1. tetragonal V₄Pt₃Co (P4/mmm, no. 123): optPBE-vdW (remark: doubtful: it includes the strain energy of another functional's geometry) formation energy -0.25 eV/atom
2. monoclinic Ni₃CuSn₃ (Cm, no. 8): LDA density of states within about 0.2 eV of the Fermi level 0.519 states/eV per atom
3. Cu2GeAs2 (I-42d): PET-OMat-S (machine-learned potential) formation energy 0.14 eV/atom
4. PbSiGe2 (Pmm2), on the lattice of SnSiGe2: PBEsol bulk modulus 68 GPa
5. tetragonal VMnFeMg (P4₂/mmc, no. 131): r2SCAN-L (remark: doubtful) magnetic moment 0.85 μB/atom
6. triclinic C₄H₁₂F₄O₂Se₂Sn₂ (P-1, no. 2), 1 GPa: r2SCAN+D3(BJ) volume 11.1 Å³/atom
7. Pb3Hf2S7 (I4/mmm): PBEsol electron effective mass 0.27 m_e
8. rhombohedral Ca₃SO₆ (R-3, no. 148), at the lattice parameters of Ca₃SeO₆: r2SCAN elastic constant C33 210.8 GPa, elastic constant C44 42.69 GPa, Poisson's ratio (Hill average) 0.271, longitudinal speed of sound in a polycrystal 6.781 km/s, transverse speed of sound in a polycrystal 3.799 km/s, elastic Debye temperature 545.9 K
9. Pb3RuFe2O9 (P4/mmm): PBEsol volume 11.6 Å³/atom
10. CoNi4 (R-3m), +2.4% uniaxial strain along [0001], other dimensions held: PBEsol density of states within about 0.2 eV of the Fermi level 1.369 states/eV per atom, spin polarisation near the Fermi level -75.48 %, largest spin moment on one atom 1.689 μB, energy relative to the unstrained cell 7.429 meV/atom, uniaxial stress, positive in tension 9.617 GPa
11. Hf2MoMn3 (R-3m): MACE-MPA-0 (machine-learned potential) volume 15.1 Å³/atom
12. trigonal ReCl₆ (P-31m, no. 162), biaxial ε∥ = -2%, (0001) plane: r2SCAN+rVV10 lattice constant a 5.802 Å, lattice constant c 5.467 Å, density 4.155 g/cm³, mean distance to the nearest neighbour 2.281 Å, shortest distance from Re to its first shell of neighbours 2.281 Å, longest distance from Re to its first shell of neighbours 2.281 Å
13. Bi2FeAlO6 (P4/mmm): HSE06 largest spin moment on one atom 4.235 μB
14. trigonal Mg₃Cu₂Zn₂P₄ (P-3m1, no. 164), -2.4% uniaxial deformation along [11-20], cell otherwise fixed: PBEsol density of states within about 0.4 eV of the Fermi level 0.081 states/eV per atom, energy relative to the unstrained cell 5.618 meV/atom, uniaxial stress, positive in tension -4.583 GPa
15. orthorhombic CsHg₂InTe₄ (I222, no. 23): DD-r2SCANH theoretical band gap 2.42 eV
16. tetragonal WCo₄Al₅ (P4/mmm, no. 123): PET-OMat-S (machine-learned potential) shear modulus (Hill average) 93.80 GPa, Young's modulus (Hill average) 240.2 GPa, elastic constant C11 283.2 GPa, elastic constant C12 133.0 GPa, elastic constant C13 145.0 GPa, elastic constant C33 233.1 GPa